Within r2SCAN meta-GGA, an ordered alloy formed by replacing 1 out of every 8 Al atoms with Mn in AlN in P6_3mc, #186 (wurtzite, charge-neutral Al7MnN8 supercell, space group P3m1, uniaxial tension along [0001], other stress components relaxed) is found to have a true axial stress σt under 1% tensile strain of 2.60 GPa, a true axial stress σt under 2.5% tensile strain of 6.84 GPa, a true axial stress σt under 5% tensile strain of 12.5 GPa, a true axial stress σt under 7.5% tensile strain of 20.3 GPa, a true axial stress σt under 10% tensile strain of 27.9 GPa and a true axial stress σt under 12.5% tensile strain of 34.2 GPa.
Within DFT (PBEsol), antipolar orthorhombic (Pbca) ZrO2 with Mg on 9.38% of the cation sites and compensating vacancies on 4.69% of the O sites (stress-free, one quasi-random Zr29Mg3O61 cell) (remark: not checked against measurements; a more distorted form of the stress-free polar phase is lower) is found to have an energy above the polar orthorhombic phase (Pca2_1) of -16.4 meV per formula unit.
Within r2SCAN+rVV10//rev-vdW-DF2, the reaction Si3H8* → SiH3SiH2* + SiH3* on Si-terminated TaSi2(10-12) (remark: not checked against measurements) is found to have a ΔE of reaction with adsorbates at infinite separation of -1.50 eV.
Within DFT (PBEsol), a random distribution of interstitial oxygen in RhAl in Pm-3m, #221 (c = 6.1/100 per lattice site) is found to have a Fermi-level DOS per atom of 0.25 states/(eV atom).
gaseous Hf(NHMe)4 (name: tetrakis(methylamido)hafnium) was studied in ωB97X-D3(BJ), where its minimum Hf–N distance between central atom and ligand equals 2.042 Å, its largest Hf–N separation between centre and ligand equals 2.053 Å, its minimum N-Hf-N angle equals 107 deg and its max. bond angle N-Hf-N equals 112 deg.
aqueous-phase [Ni(C3H4N2)(OH)(H2O)4]+ (octahedral, triplet, ligand bound by 1 ring N, protonated at ring N; ligand, in any protonation state: pyrazole) was studied in B3LYP-D4/C-PCM with no outer waters, where its nickel–ring nitrogen bond length equals 2.057 Å, its Ni–OH bond length equals 2.008 Å, its minimum Ni–O(H2O) bond distance equals 2.135 Å and its greatest nickel–oxygen bond length to an aqua ligand equals 2.142 Å.
the gas-phase reaction Ag(dmap) → Ag + dmap (dmap: 1-dimethylamino-2-propoxo) was studied in CCSD(T)//PBE0-D3(BJ) (remark: not checked against measurements), where its bond dissociation enthalpy at 298 K equals 234.6 kJ/mol.
Within HISS, F on O's site in amorphous In-Ga oxide (In:Ga = 1:5) (at an O site originally bonded to Ga at 1.80 Å, Ga at 1.85 Å, Ga at 1.95 Å, Fermi level at the conduction band minimum, against ½F2 and ½O2) (remark: a learned potential made the glass; not checked against measurements; one site in one model) is found to have an E^f (q = +1) of 0.47 eV and an E^f (q = -1) of 0.11 eV.
Within RPBE + Boltzmann transport, Zr3Al in Pm-3m, #221 (remark: the same calculation in r2SCAN missed its lab check) is found to have a λ_mfp at 295 K, from ρλ/ρe-ph of 4.30 nm and a current-weighted average mean free path of electrons at 295 K of 4.66 nm.
the dissociation of adsorbed Mo(PF3)5 into adsorbed Mo(PF3)4 and PF3 on the Si-terminated Mo3Si(110) surface was studied in harmonic transition-state theory on rev-vdW-DF2 (remark: this method missed its lab check on barriers), where its log₁₀(k_−1/s⁻¹), reverse step, per site with θ = 1 for each reacting adsorbate, T = 300 °C equals -3.8.
the gas-phase silylation Nb((CH3)3CN)(N(CH3)2)3 + Si2H6 → Nb((CH3)3CN)(N(CH3)2)2(SiH3) + SiH3N(CH3)2 was studied in transition-state theory with Eckart tunneling on ωB97M-V//ωB97X-D3(BJ) (remark: not checked against measurements), where its base-10 logarithm of the limiting high-pressure rate constant k∞ in cm³ molecule⁻¹ s⁻¹ at 100 °C equals -23.5, its base-10 logarithm of the limiting high-pressure rate constant k∞ in cm³ molecule⁻¹ s⁻¹ at 200 °C equals -21.9, its base-10 logarithm of the limiting high-pressure rate constant k∞ in cm³ molecule⁻¹ s⁻¹ at 300 °C equals -20.9 and its base-10 logarithm of the limiting high-pressure rate constant k∞ in cm³ molecule⁻¹ s⁻¹ at 400 °C equals -20.1.
Within r2SCAN meta-GGA, substitutional Se on the Sb site at the (111) intrinsic stacking fault in GaSb in F-43m, #216 (charge state +1) (remark: not checked against measurements) is found to have a dopant segregation energy at the site closest to the fault plane, taken from the side of the polar fault with the lower dopant energy, negative values meaning segregation is favored of -0.009 eV.
P42/nmc La:ZrO2 (6.25% La on the cation sublattice, 1.56% compensating V_O on the O sublattice, dopants filling adjacent (010) cation planes in sequence, indexed in the polar-phase cell) (no applied stress or strain, modeled with a Zr30La2O63 cell) was studied in r2SCAN meta-GGA (remark: the same calculation in r2SCAN+rVV10 missed its lab check), where its energy above the polar orthorhombic phase (Pca2_1) equals 12.3 meV per formula unit.
an intermediate in the gas-phase formation of AlH(CH3)2 and BH2Cl from Al(CH3)2Cl and BH3 via ligand exchange (spin singlet, original and newly formed bonds coexisting) was studied in ωB97X-D3(BJ), where its distance between the B and Cl atoms that become bonded in the reaction equals 1.99 Å and its B-Cl Mayer bond order (bond formed by the reaction) equals 0.67.
Within HSE06 hybrid DFT, a threefold-coordinated As with a dangling bond, bonded to one As, one Ga and one In, near the interface of Al2O3 on the As-terminated In0.5Ga0.5As(001) surface (1.4 Å into the In0.5Ga0.5As from interface 2, the lower As-terminated (001) face of In0.5Ga0.5As against Al2O3, total charge +1, reaction: As-H + H in a bond of the channel → bare As + H2) (remark: one path at one site in one model; the bonds that change differ from those named; an end point may not be fully relaxed; more than one step, with one saddle converged; not checked against measurements) is found to have a transition-state energy relative to an isolated neutral dangling bond, gas-phase H2 and a hole at the valence-band maximum of In0.5Ga0.5As of 1.24 eV.
H migration by the interstitial mechanism in TaN in P-6m2 was studied in r2SCAN meta-GGA (remark: not checked against measurements), where its Em along [001] (no ZPE) equals 1.79 eV and its [001] migration barrier ΔE_mig including zero-point vibrational energy (ZPVE) equals 1.68 eV.
Within scalar-relativistic PBE0, an isolated pair of neutral V and Hg atoms (lowest electronic state found, relative to the separate atoms) (remark: not checked against measurements) is found to have an energy relative to the separated atoms at R = 0.7 Å of 747.4 eV, an energy relative to the separated atoms at R = 0.8 Å of 439.2 eV, an energy relative to the separated atoms at R = 0.9 Å of 269.3 eV, an energy relative to the separated atoms at R = 1 Å of 170.6 eV, an energy relative to the separated atoms at R = 1.1 Å of 110.7 eV and an energy relative to the separated atoms at R = 1.2 Å of 73.33 eV.
The band of the Si-H stretch of SiH bonded to Ge and two Si (one mode per cell) at the reacting site before the step Cl* + H* → HCl(g) (at two bonded surface atoms (Ge-Cl and Ge-H)) on otherwise H-passivated (110) surface of Si (computational cell 1.3 nm² in area) was studied in rev-vdW-DF2 (remark: not checked against measurements), where its out-of-plane IR intensity per cell equals 5.6 km/mol.
Within r2SCAN+rVV10 on rescaled rev-vdW-DF2 geometries, H absorbed interstitially below the stepped Ir(211) surface (H coverage 9.6 atoms/nm² (7 per cell), most weakly bound atom at its most stable site 2.15–4.3 Å below the surface, the rest staying adsorbed) (remark: the same calculation in rev-vdW-DF2 missed its lab check on pure metals) is found to have an energy relative to the adsorbed state H* of 1.57 eV.
Within r2SCAN on HSE06 geometries, a Fe substitutional on Sn in cassiterite (SnO2) (charge +1, spin 3/2, about D2h symmetry, nucleus: Sn with 6 O at 2.05 to 2.15 Å, 3.72 Å from the atom with the most spin, mean of 4 alike) (remark: the ground state is unsure) is found to have a site spin magnetisation (Voronoi-cell integration) of 0.001 electrons.
Within LAK with a full core hole on r2SCAN geometries, an O atom (of a hydroxyl; neighbours Zn at 1.94 Å (which has 4 O), Zn at 1.98 Å (4 O), Zn at 2.16 Å (4 O); H at 0.998 Å; 1.0 Å from the defect) at interstitial H (charge +1; as a hydroxyl; nearest metals Zn at 2.2 Å, Zn at 2.4 Å, Ga at 2.4 Å, Zn at 2.5 Å and Zn at 2.5 Å) in a-InGaZnO (In:Ga:Zn = 1:3:2) (remark: such values missed their lab check; a learned potential made the glass) is found to have an O K-edge absorption onset shift relative to the same atom without the defect of 1.58 eV and an O K-edge XAS spectral centroid relative to that of the same atom in the absence of the defect of 0.86 eV.
Within r2SCAN+rVV10 with PBEsol's Born charges and ε∞, perovskite SrTiO3:Sc,Ta (1 Sc_Ti + 1 Ta_Ti per 8 f.u.) (lowest-energy config. found, stress = 0, SG P1, pseudocubic a ≤ b ≤ c, single domain, 0 K, const. strain) (remark: this method missed its lab check; functionals give different space groups; seems to include a switch that may be irreversible; the cell is polar, so this may be a frozen ferroelectric's response; omits the quantum motion that keeps real SrTiO3 non-polar) is found to have a dielectric constant along b between fields of ±1 MV/cm of 161, a field-induced polarization at 1 MV/cm along the b axis, for the stiffer field polarity of 9.79 μC cm⁻², a stored energy density U under an electric field of 1 MV/cm in the less polarizable sense along b of 4.02 J/cm³, an induced polarization along b at 1 MV/cm for the field polarity with the larger response of 18.51 μC cm⁻² and an energy storage density at 1 MV/cm along b, in the softer direction of 3.93 J/cm³.
Within RPBE//rev-vdW-DF2, the reaction Rh(CH2CHCH2)3* → Rh(CH2CHCH2)2(CH2CCH2)* + H* on Si-terminated MnP-type RhSi(011) (axes b < a < c) (remark: this method puts whole depositions too far uphill) is found to have a ΔE of reaction with adsorbates at infinite separation of -0.26 eV.
the gas-phase dissociation SiCl2(NCMe) → SiCl(NCMe) + Cl (NCMe: acetonitrile) was studied in PBE0-D3(BJ)//ωB97X-D3(BJ) (remark: not checked against measurements), where its bond cleavage energy at 0 K equals 3.95 eV.